Simulation summary

Within OFR2, HfZr<sub>3</sub>Pd<sub>8</sub> (Immm, orthorhombic) is found to have a cell volume per atom of 16.8 A^3/atom.

Within HSE06+D3(BJ), CdNSe<sub>3</sub> (R-3, rhombohedral) is found to have a cell volume per atom of 20.0 A^3/atom.

Pt3Al (P-6m2) was studied in r2SCAN-L, where its cell volume per atom equals 15.3 A^3/atom.

Within r2SCAN, Au<sub>2</sub>InSnBiSb (P-4m2, tetragonal) is found to have a cell volume per atom of 26.1 A^3/atom.

Within PET-OMat-S (machine-learned potential), MgIn<sub>2</sub>Hf<sub>3</sub>Ir<sub>6</sub> (Immm, orthorhombic) is found to have a cell volume per atom of 16.9 A^3/atom.

Within PBEsol, HgZnSe<sub>2</sub> (P-4m2, tetragonal) (at 4.5 GPa) is found to have a cell volume per atom of 23.9 A^3/atom.

Zr<sub>2</sub>ZnGa (P4/mmm, tetragonal) was studied in optPBE-vdW, where its cell volume per atom equals 18.9 A^3/atom.

Within optPBE-vdW, CaPtCuSi<sub>2</sub> (I-4m2, tetragonal) is found to have a cell volume per atom of 17.3 A^3/atom.